{"formula": "Ti(CH3CH(CH3)O)2 adsorbed on N/Ti-terminated TiN(100)", "xc": "rev-vdW-DF2", "remark": "this method missed its lab check", "E_f (vs. Ti(s), CH₄(g), H₂O(g), H₂(g)) [eV]": 0.76}
{"formula": "SiBrCl₂* on the Si-terminated hexagonal MoSi₂(101̄1) surface", "xc": "RPBE//rev-vdW-DF2", "remark": "the same calculation in rev-vdW-DF2 missed its lab check", "formation energy (gas-phase reference states: HCl, SiH₄, HBr, H₂) [eV]": -1.98}